Compound & Space group & Theory & Remark & Result \\
\hline
Al1 Ga3 O8 Si1 & Cm, #8 & r2SCAN meta-GGA & doubtful & hole mass (harmonic mean over directions) 4.043 m_e \\
As1 Mg1 P1 Sn1 & R3m, #160 & HSE06 hybrid DFT & - & energy of formation -0.35 eV/atom \\